First-principles data

1. Zr4S5Se3, sheet, +3.2% biaxial strain in its plane: RPBE EA 5.05 eV
2. WMoS4, atomically thin sheet, uniaxial ε = -2% along the shortest lattice translation: LAK EA 3.96 eV
3. GeSe (germanium(II) selenide), atomically thin sheet, uniaxial ε = +1.5% along the shortest lattice translation: HSE06@PBE EA 3.26 eV
4. GaTe (gallium monotelluride), atomically thin sheet: r2SCAN+rVV10 EA 3.72 eV
5. GeSb2Te4, sheet: LDA (remark: doubtful) EA 5.05 eV
6. PbSnI4, atomically thin sheet: SCAN EA 3.96 eV
7. WSSe, atomically thin sheet: PBE (remark: doubtful) EA 3.94 eV
8. SnSe (stannous selenide), atomically thin sheet, at the lattice parameters of PbSe: PBE EA 3.59 eV